Simulation summary

formula; symmetry; case; functional; result
AgZnTe2; I-42d; (110) surface, 6.6 Å film; PBEsol; mean density of states in a window of roughly ±0.2 eV centred on EF 1.061 states/eV per atom
AuPtFe2; -; (110)-oriented film, about 8 Å thick, with Li for the outermost Au; PBEsol; "mean density of states in a window of roughly ±0.2 eV centred on EF 0.887 states/eV per atom; spin polarisation near the Fermi level -57.67 %; maximum local spin moment 2.966 μB"